Computed values

1. (0001) face of β-Si$_{3}$N$_{4}$ bearing 6.0 NH$_{2}$ and 6.0 NH per 100 Å², reaction N-H* + TiCp(NMe2)3 → N-Ti(C5H5)(NMe2)2* + HNMe2 (first ligand exchange), in-plane supercell area of 1.50 nm²: HSE06-D3(BJ)//r2SCAN+rVV10 (remark: r2SCAN+rVV10 missed its lab check on barriers) E$_{a}$ (from the adsorbed state) 1.56 eV, energy of the transition state with respect to the infinitely separated reactants 0.69 eV, reverse activation energy relative to the adsorbed products 0.07 eV
2. Si(110) with a single hydrogen atom chemisorbed on each first-layer silicon atom, etch step (*Si)(*SiH)2Si(CH3) + HCl(g) → (*Si)(*SiH)SiCl(CH3) + *SiH2 (HCl breaking the Si-Si chain bond), simulation cell of 1.25 nm²: RPBE//r2SCAN+rVV10 (remark: r2SCAN+rVV10 missed its lab check on barriers) energy barrier from the adsorbed reactants to the transition state 2.03 eV, E$_{TS}$ (relative to separated reactants) 2.07 eV, E$_{a}$,rev 0.33 eV, overall barrier height (largest energy of any state relative to any preceding state) 2.07 eV